near-interface O vacancy with 2 N substituting for 2 adjacent O in model 2 of a-SiO2 on a-InGaZnO4, 3.2 Å into the amorphous InGaZnO4 from interface 1 / r2SCAN (remark: one site in one model; one charge is only metastable; the glass itself may hold the carrier; involves a charge at which two N have bonded as N2 or its anion; the defect moves or rebonds away from this site; a nearby site is lower; a lower state of another sort isn't counted; includes a wider rearrangement of the stack; an unsure charge correction; the same calculation in HSE06 missed its lab check) / (+6/0) charge transition level above the a-InGaZnO4 VBM 1.68 eV